ZnSnWO6 (P-31c) by SevenNet-0 (machine-learned potential) -> incompressibility 164 GPa
Zr4Pt2NiPd (Pm) by DFT-r2SCAN -> incompressibility 161 GPa
NiVO4 (C2/c) by DFT-PBEsol -> incompressibility 95 GPa
LuInI6 (C2) by PET-MAD-S 1.6+D3(BJ) (machine-learned potential) -> incompressibility 12 GPa
BaPd2Ag4 (I4/mmm) by SevenNet-l3i5 (machine-learned potential) -> incompressibility 88 GPa
K2Li3AgV2O8 (P-4) by MACE-MPA-0+D3(BJ) (machine-learned potential) -> incompressibility 58 GPa
Ti7Fe5Co (Cm) by SevenNet-0 (machine-learned potential) -> incompressibility 121 GPa
Mn2Fe3Ge3 (R-3m) by rVV10 (remark: doubtful) -> incompressibility 190 GPa
Ti6CoNi2Pd3 (Cmmm) by DFT-PBEsol -> incompressibility 176 GPa
Nb2Au3 (I4/mmm) by DFT-PBEsol -> incompressibility 193 GPa
MgPb3S4 (R-3m) by DFT-PBEsol -> incompressibility 64 GPa
AlGa3Si2O10 (Cm) by DFT-PBEsol -> incompressibility 215 GPa
Zn2PbSnTe4 (P2/m) by DFT-PBEsol -> incompressibility 53 GPa
RhPd8 (I4/mmm) by PET-OMat-S (machine-learned potential) -> incompressibility 159 GPa
Pt2Pd4In (C2/m) by DFT-PBEsol -> incompressibility 208 GPa
Ba2Zr3O8 (C2/m) by DFT-PBEsol -> incompressibility 109 GPa